## Zr2TiTe6, sheet
r²SCAN+SOC results
E_vac − EF: 4.99 eV

## NaCdAs (001) surface [Pnma], 12.0 Å film
DFT-PBEsol results
E_vac − EF: 3.27 eV

## In3Se4 [C2/m], (110) surface, 11.4 Å film
DFT-HSE06 results
E_vac − EF: 4.51 eV

## Fe2PtNi4 (010) surface [Cm], 6.4 Å film
DFT-PBEsol results
E_vac − EF: 4.58 eV

## IrPd3As8 (0001) surface [R-3], 3.5 Å film
DFT-r2SCAN results
remark: doubtful: the cells may differ in a second way, such as a distortion that only some of them made, so their differences needn't come from the stated change
E_vac − EF: 4.92 eV

## Ti4SnBiN2 (11-20) surface [P-6m2], 6.4 Å film
HSE12 results
E_vac − EF: 3.77 eV

## Nb2Se [P4/nmm], 2D slab, 1 layer
DFT (LDA) results
E_vac − EF: 4.22 eV

## YScRhPt (110) surface [P4mm], 4.7 Å film
DFT (LDA) results
E_vac − EF: 3.65 eV

## RhNiAl2, thin (110)-oriented layer, about 12 Å thick, with Ga for the outermost Al
SOGGA results
E_vac − EF: 4.82 eV

## BaPdGeSi2 (100) surface [I4mm], 8.8 Å film
DFT (LDA) results
E_vac − EF: 3.84 eV

## Ni5GaSe2, sheet
r²SCAN+rVV10 results
E_vac − EF: 4.92 eV

## ZrTiN (001) surface [C2/m], 4.9 Å film
DFT-PBEsol results
E_vac − EF: 3.79 eV